La<sub>5</sub>As<sub>3</sub>PSb (Cm, monoclinic) / DFT (PBEsol) / average distance from P to its 6 nearest neighbors: 3.025 angstrom / average distance from As to its 6 nearest neighbors: 3.064 angstrom
Li<sub>4</sub>Sr<sub>2</sub>AsPH<sub>2</sub> (Amm2, orthorhombic) / DFT (PBEsol) / average distance from P to its 6 nearest neighbors: 2.520 angstrom
Cs<sub>2</sub>Rb<sub>2</sub>Na<sub>8</sub>AsP<sub>3</sub> (Fmm2, orthorhombic) / HSE06 hybrid DFT / average distance from P to its 6 nearest neighbors: 2.947 angstrom